DFT results

| Crystal | Symmetry | Case | Theory | Remark | Result |
|---|---|---|---|---|---|
| YRu3B2 | Cmmm | Zr substituting for Y, under -1.6% of biaxial strain in the (10-10) plane, 1 in 6 | DFT (r2SCAN) | - | density of states within about 0.4 eV of the Fermi level 0.593 states/eV per atom |
| HfZr2N3 | P21/m | neutral N vacancy (next to 3 Hf and 3 Zr), 24-atom cell | DFT (r2SCAN) | - | density of states within about 0.4 eV of the Fermi level 0.336 states/eV per atom |
| AgAl5 | C2/m | Ga substituting for Al (next to 2 Ag and 10 Al), 1 in 30 | DFT (r2SCAN) | - | density of states within about 0.4 eV of the Fermi level 0.331 states/eV per atom |
| SrPd5 | P6/mmm | neutral Pd vacancy (V_{Pd}) (8-fold site), periodic cell with 36 atoms | vdW-DF-cx | - | density of states within about 0.4 eV of the Fermi level 0.808 states/eV per atom |
| Cr5P4I4 | P3m1 | Te dopant on an I site (Te_{I}) (3-fold site), 1 out of 8 | DFT (PBEsol) | - | density of states within about 0.4 eV of the Fermi level 0.384 states/eV per atom; spin polarisation near the Fermi level 29.71 %; net spin moment of the cell 24.15 μB; largest spin moment on one atom 2.438 μB |
| tin | P6_3/mmc | substitutional Sb dopant (Sb_{Sn}) (site 1 of 2), Sb doping level: 12.5% | DFT (PBE) | - | density of states within about 0.4 eV of the Fermi level 0.341 states/eV per atom |
| Cu2Al3 | P-1 | neutral N at an interstitial site (N_{i}), periodic cell with 35 atoms | DFT (PBEsol) | - | density of states within about 0.4 eV of the Fermi level 0.307 states/eV per atom |
| zirconium ditelluride | P-3m1 | Br dopant on a Te site (Br_{Te}), -0.75% equibiaxial strain parallel to (0001), Br doping level 25% | PBE+D3(BJ) | - | density of states within about 0.4 eV of the Fermi level 0.479 states/eV per atom |
| ZrMoN2 | P-6m2 | neutral Zr-on-Mo antisite, 36-atom cell | WC | - | density of states within about 0.4 eV of the Fermi level 0.248 states/eV per atom |
| GdYSb2 | R-3m | neutral Y vacancy (V_{Y}), periodic cell with 28 atoms | DFT (r2SCAN) | - | density of states within about 0.4 eV of the Fermi level 0.320 states/eV per atom; spin polarisation near the Fermi level -2.60 %; net spin moment of the cell 48.94 μB; largest spin moment on one atom 7.064 μB |
| In2Sb2SeTe5 | Cm | - | PBE+D3(BJ) | doubtful | density of states within about 0.4 eV of the Fermi level 0.271 states/eV per atom |
| Ti2NbAl8 | Cm | - | r2SCAN+rVV10 | - | density of states within about 0.4 eV of the Fermi level 0.399 states/eV per atom |
| Pb3SiC2 | - | two-dimensional crystal | RPBE | - | density of states within about 0.4 eV of the Fermi level 0.345 states/eV per atom |
| Ti2Sn2S7Te | Pm | neutral S vacancy (V_{S}) (site 7 of 7), periodic cell with 24 atoms | PBE+D3(BJ) | doubtful | density of states within about 0.4 eV of the Fermi level 0.189 states/eV per atom |
| Li3TlTe2Se | P4/mmm | - | revPBE | - | density of states within about 0.4 eV of the Fermi level 0.373 states/eV per atom; highest zone-centre vibration of the computed cell 280.2 cm⁻¹ |
| LiAg7 | Fm-3m | - | DFT-LDA | - | density of states within about 0.4 eV of the Fermi level 0.283 states/eV per atom |
| CuAl7 | C2/m | Cd dopant on an Al site (Cd_{Al}) (site 1 of 4), 1 out of 21 | PBE+D4 | - | density of states within about 0.4 eV of the Fermi level 0.374 states/eV per atom |
| 1T-titanium disulfide | - | neutral Ti vacancy (V_{Ti}), biaxial ε_∥ = +3% on (0001), 27 atoms/cell | DFT-LDA | - | density of states within about 0.4 eV of the Fermi level 0.402 states/eV per atom |
| HfTaNbC3 | P3m1 | neutral C interstitial (C_{i}), periodic cell with 24 atoms | rev-vdW-DF2 | - | density of states within about 0.4 eV of the Fermi level 0.276 states/eV per atom |
| HfZr3C4 | Cmmm | Mo dopant on a Hf site (Mo_{Hf}), biaxial ε_∥ = -2.4% on (110), doping level 1/4 | DFT (r2SCAN) | - | density of states within about 0.4 eV of the Fermi level 0.201 states/eV per atom |
| VMoN2 | P-6m2 | - | DFT-LDA | - | density of states within about 0.4 eV of the Fermi level 0.476 states/eV per atom |
| MoCo2 | Fd-3m | - | DFT (PBEsol) | - | density of states within about 0.4 eV of the Fermi level 1.605 states/eV per atom; spin polarisation near the Fermi level -12.95 %; largest spin moment on one atom 0.456 μB |
| hafnium disilicide | C2/c | Ge dopant on a Si site (Ge_{Si}) (next to 4 Hf and 4 Si), 1 out of 20 | DFT (PBEsol) | - | density of states within about 0.4 eV of the Fermi level 0.252 states/eV per atom |
| TiPtSTe3 | Pm | Bi substituting for Te (site 2 of 3), 1 in 12 | PBE+D3(BJ) | - | density of states within about 0.4 eV of the Fermi level 0.293 states/eV per atom |